TASK predicts that a Se vacancy with added N near the interface of amorphous HfO2 on monolayer WSe2 (1.6 Å into the monolayer WSe2 from interface 1) (remark: one site in one model; shallow levels aren't counted) has a most stable charge state for EF at the valence band maximum of monolayer WSe2 of 0.00 e and a thermodynamically stable charge state q at EF = Ec of monolayer WSe2 of -1 e.